First-principles data

rev-vdW-DF2 gives σ-Ta2Al a harmonic formation enthalpy at 298 K of -0.234 eV per atom. rev-vdW-DF2 gives orthorhombic Ta3O8 in Pmma, No. 51 (remark: not checked against measurements; open d shells are described poorly without a U) a harmonic-phonon reaction enthalpy for formation from solid Ta and O2 gas (298 K, 1 bar) of -2.766 eV per atom. r²SCAN+rVV10//rev-vdW-DF2 gives CrB-type scandium monosilicide (remark: counts from a magnetic state of an element, which rev-vdW-DF2 finds nonmagnetic) a harmonic formation enthalpy at 298 K of -0.900 eV per atom. rev-vdW-DF2 predicts that alpha-MoSi2 in I4/mmm has a harmonic formation enthalpy at 298 K of -0.448 eV per atom. r²SCAN+rVV10//rev-vdW-DF2 predicts that alpha-Al2O3 in R-3c (remark: not checked against measurements) has a harmonic-phonon reaction enthalpy for formation from solid Al and O2 gas (298 K, 1 bar) of -3.347 eV per atom. r²SCAN+rVV10//rev-vdW-DF2 predicts that Pd2Al in Pnma (remark: counts from a falsely ferromagnetic state of an element) has a harmonic formation enthalpy at 298 K of -0.823 eV per atom. rev-vdW-DF2 gives orthorhombic tungsten dichloride dioxide in Pmc21, No. 26 (remark: not checked against measurements; has imaginary modes) an enthalpy of formation at 298 K, harmonic phonons, from solid W with O2 gas at 1 bar and Cl2 gas at 1 bar of -1.719 eV per atom. RPBE//rev-vdW-DF2 predicts that monoclinic zirconium tetraiodide in C2/c, No. 15 (remark: not checked against measurements; has imaginary modes) has a harmonic-phonon reaction enthalpy for formation from solid Zr and I2 gas (298 K, 1 bar) of -0.917 eV per atom. r²SCAN+rVV10//rev-vdW-DF2 predicts that hexagonal Ru2B3 in P63/mmc, No. 194 (remark: not checked against measurements) has a harmonic formation enthalpy at 298 K of -0.368 eV per atom. r²SCAN+rVV10//rev-vdW-DF2 predicts that hexagonal zirconium trichloride in P63/mcm, No. 193 (remark: not checked against measurements; has imaginary modes; open d shells are described poorly without a U) has a harmonic-phonon reaction enthalpy for formation from solid Zr and Cl2 gas (298 K, 1 bar) of -2.094 eV per atom. optB88-vdW//rev-vdW-DF2 predicts that L12 scandium trialuminide has a harmonic formation enthalpy at 298 K of -0.484 eV per atom. r²SCAN+rVV10//rev-vdW-DF2 predicts that fluorite-type nickel disilicide has a harmonic formation enthalpy at 298 K of -0.361 eV per atom.